r²SCAN predicts that the Σ41 (338)[1-10] symmetric tilt grain boundary in bcc W (remark: this method missed its lab check) has a grain boundary energy of 2.482 J/m2 and an excess volume per area, ΔV/A of 0.30 Å. RPBE gives the (221) twin boundary in MnP-type NiSi (remark: not checked against measurements; a lower structure may exist) a grain boundary energy of 0.964 J/m2. r²SCAN predicts that the Σ5 (110)/(7-10)[001] asymmetric tilt grain boundary in fcc Rh (remark: this method missed its lab check) has a grain boundary energy of 1.605 J/m2 and an excess volume per area, ΔV/A of 0.37 Å. RPBE predicts that the Σ37 (743)[-111] symmetric tilt grain boundary in CsCl-type RuAl (remark: not checked against measurements; may depend on the cell's size) has a grain boundary energy of 1.202 J/m2. PBEsol gives the Σ3 (331)/(5 5 11)[1-10] asymmetric tilt grain boundary in fcc Ir (remark: the same calculation in r2SCAN missed its lab check) a grain boundary energy of 0.896 J/m2. PBEsol gives the Σ67 (337)[1-10] symmetric tilt grain boundary in rock-salt HfN (remark: not checked against measurements; may depend on the cell's size) a grain boundary energy of 2.478 J/m2. PBEsol gives the Σ5 (210)[001] symmetric tilt grain boundary in bcc Ta (remark: the same calculation in r2SCAN missed its lab check; may depend on the cell's size) a grain boundary energy of 1.489 J/m2. PBEsol predicts that the symmetrical tilt grain boundary (10-12)[1-210] in hcp hafnium (remark: the same calculation in r2SCAN missed its lab check) has a grain boundary energy of 0.409 J/m2.